{"formula": "Li2TlAsI6", "sg": "R-3", "xc": "DFT (LDA)", "average electron effective mass [m₀]": 0.51}